crystal	case	method	remark	electronic energy of the reactant complex relative to the separated reactants [kJ/mol]	electronic energy of the first transition state relative to the separated reactants (Si-F forms) [kJ/mol]	electronic energy of the first intermediate relative to the separated reactants (adduct) [kJ/mol]	electronic energy of the second transition state relative to the separated reactants (Si-Si breaks) [kJ/mol]	electronic energy of the second intermediate relative to the separated reactants (with the bond broken and a new group on the center) [kJ/mol]	electronic energy of the third transition state relative to the separated reactants (2 H transfers) [kJ/mol]
aqueous cleavage of the Si-Si bond of SiH(OH)-SiH2 in the ring SiH(OH)(SiH2)3 (a cluster model of amorphous silicon) by HF2⁻	3 further explicit waters, etchant at 1 mol/L, associative path	ωB97M-V/SMD//B3LYP-D4	this method missed its lab check	-36.5	-23.6	-38.5	-38.9	-62.4	-47.9